{"compound": "tetragonal Ni4Y3B4C3", "space_group": "I4/mmm", "method": "DFT (r2SCAN)", "EFG V_zz (Ni) [×10²¹ V/m²]": 2.99, "nickel electric field gradient (EFG) asymmetry parameter": 0.13, "Ni NQCC (absolute value) [MHz]": 11.7, "highest NQR transition frequency for Ni [MHz]": 5.87}
{"compound": "hexagonal ErO3H3", "space_group": "P63/m", "method": "DFT (r2SCAN)", "EFG V_zz (O) [×10²¹ V/m²]": 12.7, "oxygen electric field gradient (EFG) asymmetry parameter": 0.05, "O NQCC (absolute value) [MHz]": 7.83, "highest NQR transition frequency for O [MHz]": 2.35, "EFG V_zz (H) [×10²¹ V/m²]": 4.50, "hydrogen electric field gradient (EFG) asymmetry parameter": 0.01}
{"compound": "trigonal Hg2SrRb3Cl9", "space_group": "P-3m1", "method": "r2SCAN+rVV10", "EFG V_zz (Sr) [×10²¹ V/m²]": -2.15, "strontium electric field gradient (EFG) asymmetry parameter": 0.00, "Sr NQCC (absolute value) [MHz]": 15.9, "highest NQR transition frequency for Sr [MHz]": 2.64}
{"compound": "tetragonal ZnNb2Ta", "space_group": "P4/mmm", "method": "DFT (r2SCAN)", "EFG V_zz (Ta) [×10²¹ V/m²]": 8.84, "tantalum electric field gradient (EFG) asymmetry parameter": 0.00, "Ta NQCC (absolute value) [MHz]": 678, "highest NQR transition frequency for Ta [MHz]": 145, "EFG V_zz (Nb) [×10²¹ V/m²]": 4.65, "niobium electric field gradient (EFG) asymmetry parameter": 0.00}
{"compound": "tetragonal AgCa12Sr3", "space_group": "P4/mmm", "method": "DFT (r2SCAN)", "EFG V_zz (Ag) [×10²¹ V/m²]": 2.82, "silver electric field gradient (EFG) asymmetry parameter": 0.00}
{"compound": "NH4NaMnP2O7·3H2O", "space_group": "Cc", "method": "r2SCAN+U", "EFG V_zz (Na) [×10²¹ V/m²]": -0.64, "sodium electric field gradient (EFG) asymmetry parameter": 0.62, "Na NQCC (absolute value) [MHz]": 1.62, "highest NQR transition frequency for Na [MHz]": 0.861, "EFG V_zz (Mn) [×10²¹ V/m²]": -2.34, "manganese electric field gradient (EFG) asymmetry parameter": 0.90}
{"compound": "FrNbSe3", "space_group": "P63mc", "method": "r2SCAN+rVV10", "EFG V_zz (Se) [×10²¹ V/m²]": 14.3, "selenium electric field gradient (EFG) asymmetry parameter": 0.55}
{"compound": "Cs2AcUS4", "space_group": "P2/m", "method": "r2SCAN+rVV10", "EFG V_zz (Ac) [×10²¹ V/m²]": 18.2, "actinium electric field gradient (EFG) asymmetry parameter": 0.35}
{"compound": "orthorhombic BiIn5Ca2", "space_group": "Pbam", "method": "DFT (r2SCAN)", "EFG V_zz (Ca) [×10²¹ V/m²]": 0.41, "calcium electric field gradient (EFG) asymmetry parameter": 0.08, "Ca NQCC (absolute value) [MHz]": 0.409, "highest NQR transition frequency for Ca [MHz]": 0.088, "EFG V_zz (Bi) [×10²¹ V/m²]": 61.8, "bismuth electric field gradient (EFG) asymmetry parameter": 0.33}
{"compound": "tetragonal ZnScLa2O", "space_group": "P4/mmm", "method": "DFT (r2SCAN)", "EFG V_zz (O) [×10²¹ V/m²]": -2.52, "oxygen electric field gradient (EFG) asymmetry parameter": 0.00, "O NQCC (absolute value) [MHz]": 1.56, "highest NQR transition frequency for O [MHz]": 0.467}
{"compound": "monoclinic Sn2Cu3Ca", "space_group": "C2/m", "method": "DFT (r2SCAN)", "EFG V_zz (Ca) [×10²¹ V/m²]": -1.42, "calcium electric field gradient (EFG) asymmetry parameter": 0.28, "Ca NQCC (absolute value) [MHz]": 1.40, "highest NQR transition frequency for Ca [MHz]": 0.297}
{"compound": "tetragonal Sn4Co", "space_group": "P4/mmm", "method": "DFT (r2SCAN)", "EFG V_zz (Co) [×10²¹ V/m²]": 1.06, "cobalt electric field gradient (EFG) asymmetry parameter": 0.00, "Co NQCC (absolute value) [MHz]": 10.8, "highest NQR transition frequency for Co [MHz]": 2.31, "EFG V_zz (Sn) [×10²¹ V/m²]": 11.7, "tin electric field gradient (EFG) asymmetry parameter": 0.63}
{"compound": "cubic CoSi64", "space_group": "P-43m", "method": "DFT (r2SCAN)", "EFG V_zz (Co) [×10²¹ V/m²]": -11.7, "cobalt electric field gradient (EFG) asymmetry parameter": 0.00, "Co NQCC (absolute value) [MHz]": 119, "highest NQR transition frequency for Co [MHz]": 25.5}
{"compound": "orthorhombic ScCuGeSe3", "space_group": "Cmcm", "method": "DFT (r2SCAN)", "EFG V_zz (Cu) [×10²¹ V/m²]": 1.11, "copper electric field gradient (EFG) asymmetry parameter": 0.26, "Cu NQCC (absolute value) [MHz]": 5.88, "highest NQR transition frequency for Cu [MHz]": 2.97, "EFG V_zz (Sc) [×10²¹ V/m²]": -1.26, "scandium electric field gradient (EFG) asymmetry parameter": 0.53}
{"compound": "trigonal V2PaCsO8", "space_group": "P-3m1", "method": "DFT (r2SCAN)", "EFG V_zz (V) [×10²¹ V/m²]": -2.43, "vanadium electric field gradient (EFG) asymmetry parameter": 0.00, "V NQCC (absolute value) [MHz]": 3.06, "highest NQR transition frequency for V [MHz]": 0.656}
{"compound": "orthorhombic Ga2Pd5Ba", "space_group": "Immm", "method": "DFT (r2SCAN)", "EFG V_zz (Ba) [×10²¹ V/m²]": 7.01, "barium electric field gradient (EFG) asymmetry parameter": 0.09, "Ba NQCC (absolute value) [MHz]": 40.0, "highest NQR transition frequency for Ba [MHz]": 20.0, "EFG V_zz (Ga) [×10²¹ V/m²]": -4.42, "gallium electric field gradient (EFG) asymmetry parameter": 0.84}
{"compound": "tetragonal FeNiSe2", "space_group": "P-4m2", "method": "r2SCAN+rVV10", "EFG V_zz (Se) [×10²¹ V/m²]": 8.73, "selenium electric field gradient (EFG) asymmetry parameter": 0.65}
{"compound": "Ti3Sn", "space_group": "Cmcm", "method": "DFT (r2SCAN)", "EFG V_zz (Sn) [×10²¹ V/m²]": 2.86, "tin electric field gradient (EFG) asymmetry parameter": 0.01}
{"compound": "orthorhombic Sn4Ga2In", "space_group": "Cmmm", "method": "DFT (r2SCAN)", "EFG V_zz (In) [×10²¹ V/m²]": 12.3, "indium electric field gradient (EFG) asymmetry parameter": 0.86, "In NQCC (absolute value) [MHz]": 230, "highest NQR transition frequency for In [MHz]": 35.8, "EFG V_zz (Ga) [×10²¹ V/m²]": 3.04, "gallium electric field gradient (EFG) asymmetry parameter": 0.51}
{"compound": "monoclinic Bi2Ba2O2Se3", "space_group": "C2/m", "method": "r2SCAN+rVV10", "EFG V_zz (Ba) [×10²¹ V/m²]": 7.47, "barium electric field gradient (EFG) asymmetry parameter": 0.02, "Ba NQCC (absolute value) [MHz]": 42.6, "highest NQR transition frequency for Ba [MHz]": 21.3, "EFG V_zz (Bi) [×10²¹ V/m²]": -36.6, "bismuth electric field gradient (EFG) asymmetry parameter": 0.04}
{"compound": "AgHgS", "space_group": "C2/m", "method": "r2SCAN+rVV10", "EFG V_zz (Ag) [×10²¹ V/m²]": -21.1, "silver electric field gradient (EFG) asymmetry parameter": 0.07, "EFG V_zz (S) [×10²¹ V/m²]": 5.70, "sulfur electric field gradient (EFG) asymmetry parameter": 0.38, "S NQCC (absolute value) [MHz]": 9.57, "highest NQR transition frequency for S [MHz]": 4.90}
{"compound": "orthorhombic SrBaGe", "space_group": "Pnma", "method": "DFT (r2SCAN)", "EFG V_zz (Ba) [×10²¹ V/m²]": 5.89, "barium electric field gradient (EFG) asymmetry parameter": 0.53, "Ba NQCC (absolute value) [MHz]": 33.6, "highest NQR transition frequency for Ba [MHz]": 17.6, "EFG V_zz (Sr) [×10²¹ V/m²]": 1.79, "strontium electric field gradient (EFG) asymmetry parameter": 0.21}
{"compound": "monoclinic MoThTe2O9", "space_group": "C2/c", "method": "DFT (r2SCAN)", "EFG V_zz (Th) [×10²¹ V/m²]": 23.1, "thorium electric field gradient (EFG) asymmetry parameter": 0.80, "Th NQCC (absolute value) [MHz]": 1736, "highest NQR transition frequency for Th [MHz]": 474, "EFG V_zz (Mo) [×10²¹ V/m²]": 7.01, "molybdenum electric field gradient (EFG) asymmetry parameter": 0.26}
{"compound": "monoclinic SnZrSc3", "space_group": "P21/m", "method": "DFT (r2SCAN)", "EFG V_zz (Zr) [×10²¹ V/m²]": -3.91, "zirconium electric field gradient (EFG) asymmetry parameter": 0.09, "Zr NQCC (absolute value) [MHz]": 16.6, "highest NQR transition frequency for Zr [MHz]": 4.98, "EFG V_zz (Sn) [×10²¹ V/m²]": -2.74, "tin electric field gradient (EFG) asymmetry parameter": 0.19}